Simulation summary

In2AlPSb2 (I-4m2) was studied in SCAN (remark: doubtful: it includes the strain energy of another functional's geometry), where its energy of formation equals -0.2 eV/atom. Within PBE, Fe2Co2N (P4/mmm) is found to have an energy of formation of 0.0 eV/atom. Within WC, NbVN2 (P-6m2) (remark: doubtful: it includes the strain energy of another functional's geometry) is found to have an energy of formation of -1.3 eV/atom. Within SevenNet-l3i5 (machine-learned potential), Cd2Sb2O5 (P-3m1) (remark: doubtful: it includes the strain energy of another functional's geometry) is found to have an energy of formation of -0.9 eV/atom. CsBa2AsCl2 (P-6m2) was studied in vdW-DF-C09, where its energy of formation equals -2.0 eV/atom. Within PBE+D3(BJ), LiAg7O4 (C2/m) (remark: doubtful: it includes the strain energy of another functional's geometry) is found to have an energy of formation of -0.2 eV/atom. YBiAl2O6 (P-3m1) was studied in PBE, where its energy of formation equals -2.6 eV/atom. Within LDA, In2CoF4 (I4/mmm) (remark: doubtful: it includes the strain energy of another functional's geometry) is found to have an energy of formation of -1.7 eV/atom. Ga3PAsSb (P3m1) was studied in PBE, where its energy of formation equals -0.3 eV/atom. Within MACE-MPA-0 (machine-learned potential), MnNiS2 (Fd-3m) is found to have an energy of formation of -0.4 eV/atom. Within r2SCAN, Hf2Ta (P-3m1) (remark: doubtful: it includes the strain energy of another functional's geometry) is found to have an energy of formation of 0.2 eV/atom. Within PBE, DyFe4Zn8 (Fmmm) is found to have an energy of formation of 0.0 eV/atom. Within PBEsol, LiHg2Al2 (P4/nmm) is found to have an energy of formation of 0.0 eV/atom. Within MACE-MPA-0 (machine-learned potential), LiIrZn2 (Fm-3m) is found to have an energy of formation of -0.3 eV/atom. Within PBEsol, SrCaZrFeO6 (F-43m) (remark: doubtful: it includes the strain energy of another functional's geometry) is found to have an energy of formation of -2.7 eV/atom. NaCsSe (P4/nmm) was studied in PBE, where its energy of formation equals -0.8 eV/atom. NaMgAs (P63/mmc) was studied in PBE, where its energy of formation equals -0.5 eV/atom. Within PBEsol, Ba2TiSnO6 (P4/mmm) is found to have an energy of formation of -2.8 eV/atom. GeSb2Te4 (R3m) was studied in r²SCAN+rVV10 (remark: doubtful: it includes the strain energy of another functional's geometry), where its energy of formation equals -0.1 eV/atom. Experiment gives GeSb2Te4 (phase not stated) a formation enthalpy of -92 kJ/mol, or -0.136 eV/atom. Ga2InAsSb2 (P3m1) was studied in r²SCAN+SOC (remark: doubtful: it includes the strain energy of another functional's geometry), where its energy of formation equals -0.2 eV/atom. AlCu (R-3m) was studied in PBE, where its energy of formation equals -0.1 eV/atom. Experimentally, AlCu (C2/m) has a formation enthalpy of -9.8 kcal/mol (298 K). LaNi2Si2 (I4/mmm) was studied in MACE-MPA-0 (machine-learned potential), where its energy of formation equals -0.8 eV/atom. Within rev-vdW-DF2, SnMgO2 (P4/nmm) is found to have an energy of formation of -2.0 eV/atom. Ba3Hf3Al2As2 (P-4m2) was studied in SevenNet-l3i5 (machine-learned potential), where its energy of formation equals 0.0 eV/atom. Within PBEsol, InCuNiSn (F-43m) is found to have an energy of formation of 0.3 eV/atom. elpasolite-type Cs2KAgF6 was studied in PET-MAD-S 1.6 (machine-learned potential), where its energy of formation equals -2.3 eV/atom. ordered In1.5Al1.5N2As (P3m1) was studied in PET-OMat-S (machine-learned potential) (remark: doubtful: it includes the strain energy of another functional's geometry), where its energy of formation equals -0.5 eV/atom. Ta5CrC3N3 (Imm2) was studied in AM05 (remark: doubtful: it includes the strain energy of another functional's geometry), where its energy of formation equals -0.6 eV/atom. Mg2MnCo (P63cm) was studied in PBE, where its energy of formation equals 0.2 eV/atom. Within PBEsol, Ti5NbO10 (Amm2) is found to have an energy of formation of -2.9 eV/atom. Within PBE, CoIrAl2 (P4/mmm) is found to have an energy of formation of -0.8 eV/atom. Within PBEsol, cubic PbHfO3 (Pm-3m) (remark: doubtful) is found to have an energy of formation of -2.6 eV/atom.